DFT results

Crystal & Space group & Method & Result \\
\hline
intermetallic TiCoNiPt & Pmmm & DFT-r2SCAN & ε$_2$^inter(0.5 eV) 17; ε$_2$^inter(0.75 eV) 16; ε$_2$^inter(1 eV) 21; ε$_2$^inter(1.25 eV) 33; ε$_2$^inter(1.5 eV) 47; ε$_2$^inter(2 eV) 55 \\
intermetallic LaAu$_4$In$_3$ & R$\bar{3}$m & DFT-r2SCAN & ε$_2$^inter(3 eV) 13; ε$_2$^inter(5 eV) 4.6 \\
intermetallic Ti$_2$FeCo$_3$ & R$\bar{3}$m & DFT-r2SCAN & ε$_2$^inter(0.5 eV) 83; ε$_2$^inter(0.75 eV) 59; ε$_2$^inter(1 eV) 49; ε$_2$^inter(1.25 eV) 45; ε$_2$^inter(1.5 eV) 34; ε$_2$^inter(2 eV) 27 \\
manganese gallium germanide (MnGaGe) & I4/mmm & DFT-r2SCAN & ε$_2$^inter(0.5 eV) 35; ε$_2$^inter(0.75 eV) 24; ε$_2$^inter(1 eV) 19; ε$_2$^inter(1.25 eV) 16; ε$_2$^inter(1.5 eV) 20; ε$_2$^inter(2 eV) 16 \\